DFT results

| formula | method | remark | migration energy of the Co–vacancy pair on Cu sites [eV] |
|---|---|---|---|
| cobalt diffusion in bulk face-centered cubic copper | r2SCAN meta-GGA | this method missed its lab check | 0.83 |